InMe3 adsorbed on bare β-Si3N4(0001), adsorbed as the whole molecule, 0.67 per square nanometre by r²SCAN+rVV10 (remark: partly dissociated, with a bond stretched by over 18%; the surface is metastable, as it has a lower form; at best metastable, as a reacted form is lower in r2SCAN+rVV10) → shortest bond from adsorbate In to surface N 2.22 Å, shortest bond from adsorbate C to surface Si 1.87 Å, largest change in In-C bond length on adsorption 0.570 Å